AgCd<sub>2</sub>InSe<sub>4</sub> (space group No. 121) (temperature: 300) was studied in Boltzmann equation in the hybrid HSE06, where its HSE06-BTE ⟨κ<sub>l</sub>⟩ at room temperature equals 3.05 W/m·K, its min. principal κ<sub>L</sub> (300 K, BTE, HSE06) equals 3.02 W/m·K, its ratio of maximum to minimum directional lattice thermal conductivity at room temperature from the Boltzmann transport equation with HSE06 equals 1.03, its average fractional linewidth Γ/ω at room temperature from the HSE06 phonon BTE equals 3.68 % and its off-diagonal share of the lattice thermal conductivity at room temperature in an HSE06 BTE calculation equals 3.36 %.